DFT results

With r2SCAN, we obtain for TiNiZn [Cmcm] a heat of formation of -0.38 eV per atom.
Calculations on Zr$_2$Rh$_5$InB$_2$ (zirconium rhodium indium boride) [P4/mbm] with r2SCAN yield a heat of formation of -0.81 eV per atom.
With r2SCAN, we obtain for the La-Ce-Pd compound LaCePd$_6$ [P4/mmm] a heat of formation of -0.83 eV per atom.
Calculations on Ti$_3$V$_3$C (titanium vanadium carbide) [Fd$\bar{3}$m] with r2SCAN yield a heat of formation of -0.22 eV per atom.
With r2SCAN, we obtain for SrSiN2 [C2/c] a heat of formation of -1.35 eV per atom.
With r2SCAN, we obtain for Y2IrGeSi [C2/m] a heat of formation of -1.07 eV per atom.
Calculations on C$_{18}$H$_{20}$N$_8$NiO$_2$ [P$\bar{1}$] with r²SCAN+rVV10 yield a heat of formation of -0.10 eV per atom.
Calculations on La$_{10}$Ge$_3$P$_3$ [P$\bar{6}$2m] with r2SCAN yield a heat of formation of -1.02 eV per atom.